Q: What does DFT-PBEsol give for Ti2NbFe in Cmmm?
A: The elastic Debye temperature is 373.8 K.

Q: What does r2SCAN+SOC give for gold at the palladium position (Au_Pd) (site 2 of 5) in ScPd14Zn in P4/mmm (doped with 7.14% gold)?
A: The density of states within about 0.4 eV of the Fermi level is 0.919 states/eV per atom.

Task: estimate the r2SCAN+SOC result for a neutral bismuth-on-scandium antisite (Bi_Sc) in Sc2WBiO8 in Cmmm (24-atom supercell, elemental reference states).
Answer: defect formation energy 7.69 eV

Task: estimate the DFT-r2SCAN result for a (101) slab of Ta5Fe in P4/mmm (12.1 Å thick layer).
Answer: net moment 0.13 μB/atom

Task: estimate the DFT-r2SCAN result for the (11-20) surface of BaPdP in P-6m2 (10.4 Å film).
Answer: work function 3.08 eV

Task: estimate the DFT-r2SCAN result for CsFeF4 in Pbcm (remark: not the ground state).
Answer: largest spin moment on one atom 4.296 μB

Task: estimate the r2SCAN+rVV10 result for Co6Mg3AlSi2 in Immm.
Answer: volume 11.4 Å³/atom

Q: What does PET-OMat-S (machine-learned potential) give for Pd4AuZn5 in P4/mmm (remark: without LO-TO splitting)?
A: The top optical phonon is 196 cm-1.

Q: What does vdW-DF2 give for Sr2Pt3Sn in R-3m?
A: The density of states within about 0.4 eV of the Fermi level is 0.445 states/eV per atom.

Task: estimate the SCAN result for Sb substituting for Se (next to 1 Ag, 2 Al and 1 Sn) in AgAlSnSe4 in Imma (1 in 16) (remark: doubtful: it includes the strain energy of another functional's geometry).
Answer: substitution energy 1.97 eV

Task: estimate the DFT-PBEsol result for tin at the aluminum position (Sn_Al) (4-fold site) in SrAg2Al2 in Cmme (sublattice concentration 1/12).
Answer: substitution energy -0.27 eV

Q: What does DFT-r2SCAN give for Si substituting for Bi in InBi in P4/nmm (6.25% Si) (remark: doubtful: it relaxed to a cell whose proportions differ from the given one's by over 8%)?
A: The density of states within about 0.4 eV of the Fermi level is 0.318 states/eV per atom.